{"compound": "HCOOH* → CHOH* + O* on Ru(0001) with 1.9 nm⁻² of preadsorbed 1,3-cyclohexadiene", "system": "1.59 nm² cell, chd: 1,3-cyclohexadiene", "method": "harmonic transition-state theory on rev-vdW-DF2", "remark": "this method missed its lab check on clean surfaces' barriers; any barrier to entering the layer is left out", "log10 of the reaction probability per collision from the gas (300 °C, if the layer doesn't block it)": -3.5}